DFT results

formula & symmetry & system & method & average Mössbauer isomer shift (IS) referenced to ruthenium metal [mm/s] \\
\hline
TaNb2Ru5B2 & P4/mbm & 99Ru Mössbauer spectrum & DFT-r2SCAN & -0.11 \\
Er10Ru10C19 & Cm & 99Ru Mössbauer spectrum & DFT-r2SCAN & -0.34 \\
Y2VRu5Si2 & P4/mbm & 99Ru Mössbauer spectrum & DFT-r2SCAN & -0.25 \\
CrRu5 & Cm & 99Ru Mössbauer spectrum & DFT-r2SCAN & 0.06 \\
V4WRu5 & P4/mmm & 99Ru Mössbauer spectrum & DFT-r2SCAN & 0.07 \\
TiNb5Ru10B4 & P4/m & 99Ru Mössbauer spectrum & DFT-r2SCAN & -0.10 \\
FeRu2Ir3 & P21/m & 99Ru Mössbauer spectrum & DFT-r2SCAN & -0.10 \\
ZrRu5Ga4 & P4/mmm & 99Ru Mössbauer spectrum & DFT-r2SCAN & -0.50 \\
Zr4NbRu5 & P4/mmm & 99Ru Mössbauer spectrum & DFT-r2SCAN & -0.03 \\
MgZn2-type ScRu2 & - & 99Ru Mössbauer spectrum & DFT-r2SCAN & 0.19 \\
Ti3NbRu4 & Pmmm & 99Ru Mössbauer spectrum & DFT-r2SCAN & 0.03 \\
Ca2Ru5B4 & Fmmm & 99Ru Mössbauer spectrum & DFT-r2SCAN & -0.12 \\
Sc5MgRu6 & Immm & 99Ru Mössbauer spectrum & DFT-r2SCAN & -0.17 \\
Sr8Ru3N8 & C2/m & 99Ru Mössbauer spectrum & DFT-r2SCAN & 0.34 \\
Sc6Ru5Al & Immm & 99Ru Mössbauer spectrum & DFT-r2SCAN & -0.10 \\
Hf2Ru3Al & P4/mmm & 99Ru Mössbauer spectrum & DFT-r2SCAN & -0.22 \\
HfZr3Ru4 & Pmmm & 99Ru Mössbauer spectrum & DFT-r2SCAN & -0.06 \\
Ba20PtRu11O48 & Pm & 99Ru Mössbauer spectrum & DFT-r2SCAN & -0.01 \\
Ru3CuAl4 & Pmmm & 99Ru Mössbauer spectrum & DFT-r2SCAN & -0.44 \\
La4CoRu3Si4 & P-4m2 & 99Ru Mössbauer spectrum & DFT-r2SCAN & -0.20 \\
La2Ru4Ge3P & P4mm & 99Ru Mössbauer spectrum & DFT-r2SCAN & -0.45 \\
GdYRu2Si4 & Pm & 99Ru Mössbauer spectrum & DFT-r2SCAN & -0.23 \\
MoRu5Ga4 & P4/mmm & 99Ru Mössbauer spectrum & DFT-r2SCAN & -0.46 \\
La3Ru3Al & Cmcm & 99Ru Mössbauer spectrum & DFT-r2SCAN & 0.02 \\